Compound & Space group & Method & Bulk modulus B_0 [GPa] \\
\hline
Gd6As2P3Te & C2/m & DFT-r2SCAN & 80 \\